| crystal | symmetry | functional | remark | density of states within about 0.4 eV of the Fermi level [states/eV per atom] |
|---|---|---|---|---|
| K2PbP3 | R-3m | LDA | doubtful | 0.332 |